Computed values

La2NiZn [Amm2] by DFT (PBEsol) → mean atomic volume 24.1 Å3/atom
trigonal Sc3YC2S2 [P3m1] by SevenNet-0 (machine-learned potential) (remark: without LO-TO splitting) → top zone-centre optical mode 499 1/cm
trigonal Ni2SrF6 [P-31m] by DFT (r2SCAN) → mean atomic volume 13.8 Å3/atom
ZnCd2O3 [Cmc21] by DFT (PBEsol) → E_f -1.17 eV per atom
tetragonal CoRu2Ta [P4/mmm] by DFT (PBEsol) → Debye temperature Θ_D from the average sound velocity 445.7 K
rhombohedral YNa2KCl6 [R3] by DFT (LDA) → E_f -2.24 eV per atom
monoclinic Sb2Te2O7 [C2/m] by DFT (r2SCAN) (remark: doubtful) → hole conductivity effective mass (directional harmonic mean) 1.092 m_0
cubic Co4RhTa [F-43m] by DFT (PBEsol) → E_f -0.19 eV per atom
trigonal In2ZrHf3C2 [P3m1] by BLYP → E_f -0.73 eV per atom
rhombohedral Co3Fe5 [R32] by DFT (PBEsol) → net magnetization 2.22 μ_B/atom
B19 IrMo, -3% uniaxial strain along [001], other dimensions held by hybrid DFT (HSE06) → theoretical band gap 0.00 eV [experiment: unstrained IrMo (Pmma): band gap = 0 eV (a metal, no gap)]
orthorhombic HgCdTe2 [Pmn21] by DFT (r2SCAN) → density 6.669 g/cc, nearest-neighbor distance averaged over all atoms 2.840 Å, lattice constant a 4.648 Å, cell parameter along the b axis 9.285 Å, c-axis length 6.557 Å, Te-site bond length averaged over the 4 nearest neighbours 2.843 Å
CrB-type YSi [Cmcm], -3% uniaxial strain along [010] by DFT (r2SCAN) → min. optical phonon freq. at Γ (imag. as negative) 156.8 1/cm
Hg4S3Te [Amm2] by DFT (LDA) → mean atomic volume 26.9 Å3/atom
orthorhombic In2GaZnAu4Ca2 [C222] by DFT (PBEsol) → density 9.550 g/cc, nearest-neighbor distance averaged over all atoms 2.804 Å, lattice constant a 5.836 Å, cell parameter along the b axis 12.48 Å, c-axis length 5.887 Å, Ca-site bond length averaged over the 16 nearest neighbours 3.484 Å
monoclinic Zr2Hf2GeSi [C2] by SG4 → mean atomic volume 18.9 Å3/atom